Simulation summary

Calculations on Ta(HF)NF₃* → TaNF₃* + HF* on the N-terminated ε-TaN(10-11) surface with harmonic transition-state theory on RPBE//rev-vdW-DF2 (remark: freeing the products takes more than this barrier; only an estimate, as no saddle converged; a reactant or product has no intact minimum; further bonds break past the saddle) yield a log10 of the forward rate constant in s⁻¹ (200 °C) of 12.4, a log10 of the forward rate constant in s⁻¹ (300 °C) of 12.4 and a log10 of the forward rate constant in s⁻¹ (400 °C) of 12.4.
With harmonic transition-state theory on optB88-vdW//rev-vdW-DF2, we obtain for the fragmentation of surface-bound Mo(NH₂)(OH) into surface-bound Mo(NH₂) and OH on the (001) face of beta-Mo₂N terminated by molybdenum and nitrogen (remark: the same calculation in rev-vdW-DF2 missed its lab check on barriers; the program warned about an electronic state) a log10 of the forward rate constant in s⁻¹ (200 °C) of -3.1, a log10 of the forward rate constant in s⁻¹ (300 °C) of -0.3, a log10 of the forward rate constant in s⁻¹ (400 °C) of 1.7 and a log10 of the backward rate constant in s⁻¹ (300 °C, per site at unit coverages) of 9.3.